polar orthorhombic (Pca21) HfO2 with Al on 6.25% of the cation sites and compensating vacancies on 1.56% of the O sites, (001) film at 0% biaxial strain, one quasi-random Hf30Al2O63 cell, uniform polarization reversal through the tetragonal structure by LDA (remark: the same calculation in r2SCAN+rVV10 missed its lab check; the tetragonal structure is distorted; real films switch at far lower fields) → intrinsic coercive field for forward switching, from the steepest slope of the energy path 12.4 MV/cm, homogeneous-switching coercive field from the path's steepest slope, backward 9.3 MV/cm
reactant complex of the gas-phase ligand exchange Pt(CH3)3Cp + BH3 → PtH(CH3)2Cp + BH2CH3, singlet state by ωB97X-D3(BJ) → d(Pt–C) for the bond broken by the reaction 2.02 angstrom, Mayer bond order for the platinum–carbon bond that undergoes cleavage in the reaction 1.01, d(B–H) for the bond broken by the reaction 1.29 angstrom, Mayer bond order for the boron–hydrogen bond that undergoes cleavage in the reaction 0.58, Pt–H distance (bond formed in the reaction) 1.77 angstrom, Mayer bond order (MBO) of the Pt–H bond created during the reaction 0.33
oxygen vacancy near the a-HfO2/a-In3GaZn2O8 interface, mixed In/Zn coordination (3 In, 1 Zn), 4.0 Å inside a-In3GaZn2O8 from interface 1 by HSE06 (remark: one site in one model; the defect moves or rebonds away from this site) → net spin magnetic moment in charge state 0 0.00 μB, shortest In–In internuclear distance across the vacancy with defect charge q = 0 2.82 angstrom
Mo single atom on pristine 1H-phase WSe2 monolayer, free-standing by RPBE on r²SCAN+rVV10 geometries (remark: not checked against measurements; a trap on the path costs more to leave; assumes that the spin changes freely) → through-sheet diffusion barrier from where the atom lands 0.91 eV
fluorinated m-ZrO2(-111) with 18.0 F/nm², ligand transfer F* + Si(CH3)4 → CH3* + SiF(CH3)3, which hands CH3 to a top Zr atom (originally bonded to 5 F and 3 O), A = 1.33 nm² per surface cell by HSE06-D3(BJ)//r²SCAN+rVV10 (remark: not checked against measurements; the starting site has a lower form; the surface is metastable, as it has a lower form) → adsorption energy of the reactant in the initial state, negative when bound -0.50 eV, ΔE_rxn (separated reactants → separated products, lowest-energy surface configuration found) 0.62 eV
zinc-blende InP in F-43m, Sb on In's site, charge +2, atom: In with 4 P at 2.54 to 2.63 Å, 4.2 Å from the defect by PBEsol ΔSCF on r²SCAN geometries (remark: such values missed their lab check, which had only other elements; one k-point can split like atoms by about 0.3 eV) → In 3d BE shift vs. pristine crystal 0.52 eV
the reaction AlH(CH3)* → AlH* + CH3* on Al/Rh-terminated RhAl(110) by harmonic transition-state theory on optB88-vdW//rev-vdW-DF2 (remark: the same calculation in rev-vdW-DF2 missed its lab check on barriers; the barrier may be far too high, as the path may not begin at the reactant's lowest pose) → log10 kb (s⁻¹ per site, unit coverages) at 300 °C 9.4
diamond-cubic Ge in Fd-3m, complex formed by a substitutional C atom and a substitutional N atom, at the measured lattice, charge -3, atom: N with 1 C at 1.24 Å and 1 Ge at 1.87 Å, part of the defect by r²SCAN ΔSCF (remark: such values missed their lab check; one k-point can split like atoms by about 0.3 eV) → ΔEB(N 1s) relative to N_Ge (q = -1) 0.18 eV, N 1s initial-state CLS vs. N_Ge (q = -1) -0.30 eV, final-state component of the N 1s CLS (vs. N_Ge with q = -1) 0.48 eV